Simulation summary

| crystal | case | functional | remark | result |
|---|---|---|---|---|
| gas-phase ligand exchange between IrCl(CO)3 and AlH3 to form IrH(CO)3 and AlH2Cl | - | PW6B95-D3(BJ)//ωB97X-D3(BJ) | not checked against measurements | reaction enthalpy at 298 K -93.5 kJ/mol |
| gas-phase reaction Si(CH3)2(N(CH3)2)2 + Si(NH2)4 → Si(CH3)2(N(CH3)2)(NHSi(NH2)3) + HN(CH3)2 | second reactant: a molecular model of an amino group; surface modeled: silicon nitride | ωB97M-V//ωB97X-D3(BJ) | not checked against measurements | reaction enthalpy at 298 K -15.5 kJ/mol; Gibbs energy of reaction at 100 °C and 1 bar -16.5 kJ/mol; Gibbs energy of reaction at 200 °C and 1 bar -16.4 kJ/mol; Gibbs energy of reaction at 300 °C and 1 bar -16.2 kJ/mol; Gibbs energy of reaction at 400 °C and 1 bar -15.9 kJ/mol |
| formation of Ti(SiClF2)Cl3 from TiCl4 and SiF2 via gas-phase insertion | - | ωB97M-V//ωB97X-D3(BJ) | this method missed its lab check on transition metals' reaction enthalpies | reaction enthalpy at 298 K -64.7 kJ/mol; Gibbs energy of reaction at 100 °C and 1 bar -8.3 kJ/mol; Gibbs energy of reaction at 200 °C and 1 bar 8.2 kJ/mol; Gibbs energy of reaction at 300 °C and 1 bar 24.8 kJ/mol; Gibbs energy of reaction at 400 °C and 1 bar 41.4 kJ/mol |
| gas-phase reaction ZnCl(NiPr2) → ZnCl(NHiPr) + propene | - | ωB97M(2)//PBE0-D3(BJ) | not checked against measurements | reaction enthalpy at 298 K 81.2 kJ/mol |
| gas-phase reaction Nb(OMe)5 → NbH(OMe)4 + HCHO | - | PBE0-D3(BJ) | not checked against measurements | reaction enthalpy at 298 K 211.8 kJ/mol; reaction entropy at 298 K and 1 bar 157 J/(mol K) |
| gas-phase ligand exchange Ru(C2H5)Cp(CO)2 + AlH(CH3)2 → RuHCp(CO)2 + Al(C2H5)(CH3)2 | - | r2SCAN-D4//ωB97X-D3(BJ) | not checked against measurements | reaction enthalpy at 298 K -57.6 kJ/mol |
| gas-phase reaction Al(CH3CH(CH3)O)Cl2 → Al(CH3CH(CH3)O)Cl + Cl | - | CCSD(T)//PBE0-D3(BJ) | not checked against measurements | reaction enthalpy at 298 K 486.4 kJ/mol |
| gas-phase reaction MgEt2 + H2O → MgEt(OH) + C2H6 | - | PBE0-D3(BJ) | not checked against measurements | reaction enthalpy at 298 K -147.0 kJ/mol; reaction entropy at 298 K and 1 bar 10 J/(mol K) |
| gas-phase ligand exchange between MoOCl4 and SiH(CH3)3 to form MoH(O)Cl3 and SiCl(CH3)3 | - | r2SCAN-D4//ωB97X-D3(BJ) | not checked against measurements | reaction enthalpy at 298 K -48.0 kJ/mol |
| addition reaction OsO4 + H2 → OsH(O)3(OH) in the gas phase | - | PBE0-D3(BJ)//ωB97X-D3(BJ) | not checked against measurements; a species has a lower, rearranged form | reaction enthalpy at 298 K 55.9 kJ/mol |
| gas-phase reaction Ge(NHtBu)4 → Ge(NH2)(NHtBu)3 + Me2C=CH2 | - | PBE0-D3(BJ) | not checked against measurements | reaction enthalpy at 298 K 63.6 kJ/mol; reaction entropy at 298 K and 1 bar 197 J/(mol K) |
| gas-phase ligand exchange between TaCl5 and Si2H6 to form TaHCl4 and SiH3SiH2Cl | - | r2SCAN-D4//ωB97X-D3(BJ) | not checked against measurements | reaction enthalpy at 298 K 42.5 kJ/mol |